Within r²SCAN on HSE06 geometries, a complex of the O vacancy and substitutional Al on the Hf site in polar orthorhombic HfO2 in #29 (charge +2, spin 1/2, on the O site with 4 Hf at a mean 2.18 Å, about C1 symmetry, nucleus: O with 1 Al at 1.93 Å and 2 Hf at 2.32 to 2.50 Å, with the most spin) (remark: the electron may be partly the host's own; in a test radical the isotropic part was over 25% off the all-electron value) is found to have an a_iso(¹⁷O) of -87.3 MHz and a ¹⁷O anisotropic HFCC A_aniso (A∥ = A_iso + 2A_aniso) of -106 MHz.

Within HSE, a complex of substitutional Ge on the Al site and substitutional Ge on the Al site in corundum (Al2O3) (charge +1, spin 1/2, about C3 symmetry, nucleus: O with 4 Al at 1.85 to 1.98 Å, 4.14 Å from the atom with the most spin, mean of 3 alike) (remark: this charge is never the stable one) is found to have an a_iso(¹⁷O) of -4.39 MHz, a ¹⁷O anisotropic HFCC A_aniso (A∥ = A_iso + 2A_aniso) of -0.71 MHz, a ¹⁷O quadrupolar coupling constant CQ of 2.24 MHz, a η of 0.71, a N↑ − N↓ in the atom's Voronoi cell of 0.004 electrons and an atomic p spin population ρp (PAW sphere) of 0.003 electrons.

A complex of substitutional Ta on the Zr site and substitutional Ca on the Zr site in baddeleyite (ZrO2) (charge -2, spin 1/2, about C1 symmetry, nucleus: O with 1 Zr at 1.98 Å, 1 Ta at 2.00 Å and 1 Ca at 2.35 Å, 2.0 Å from the atom with the most spin) was studied in r²SCAN on HSE06 geometries (remark: in a test radical the isotropic part was over 25% off the all-electron value), where its a_iso(¹⁷O) equals 2.89 MHz and its ¹⁷O anisotropic HFCC A_aniso (A∥ = A_iso + 2A_aniso) equals -1.65 MHz.